crystal; system; theory; remark; result
bare Al(111); "surface Al atom (bonded to 9 Al, and to F of the adsorbate; 0.3 Å above the adsorbate-free surface's top heavy atom) beside reacted SF6 (split into F3S (with no bond to the surface) and 3 × F (on Al)), coverage 0.91 per nm²"; RPBE ΔSCF on r2SCAN+rVV10 geometries; "its lab check passed, but had no case like this; other products may be lower"; "Al 2p3/2 core-level binding energy (CLBE, Fermi-level reference, aligned to one measured peak) 72.99 eV; Al 2p3/2 relative binding energy (substrate line set to zero) 0.34 eV"
AlN(0001) with 3/4 ML of F (1 ML = one per top-layer Al atom); "surface Al atom (bonded to F and 3 N; 1.8 Å below the adsorbate-free surface's top heavy atom) beside reacted ZnEt2 (split into C2H5Zn (on F) and C2H5 (on Al)), adsorbed at a surface density of 1.00 × 10¹⁴ per cm²"; HSE06 ΔSCF on r2SCAN+rVV10 geometries; "its lab check passed, but had no case like this; the slab has an unscreened polarization field; the slab's own field lowers the top's lines by roughly 0.55 eV against the substrate's; its calibration, in a metal, may not carry over; other products may be lower"; Al 2p3/2 BE (vs. E_vac of the adsorbate-free surface, one-point calibration to experiment) 80.04 eV
hydroxylated α-Al2O3(0001), with 15.3 bridging OH per nm²; Al atom (bonded to 3 C, and to O of the surface) of intact adsorbed Al(iBu)3, coverage 0.73 per nm²; r2SCAN ΔSCF on r2SCAN+rVV10 geometries; "its lab check passed, but had no case like this; its calibration, in a metal, may not carry over"; Al 2p3/2 BE (vs. E_vac of the adsorbate-free surface, one-point calibration to experiment) 76.67 eV